Calculated properties

SevenNet-l3i5 (machine-learned potential) run on rutile O2Sn (space group P42/mnm, No. 136), -0.75% axial strain in the [100] direction finished: lowest optical phonon frequency at Γ (imaginary shown as negative) = 110.9 cm-1
SevenNet-0 (machine-learned potential) run on Cd2SeTe (space group P3m1) finished: atomic volume = 33 Å3/atom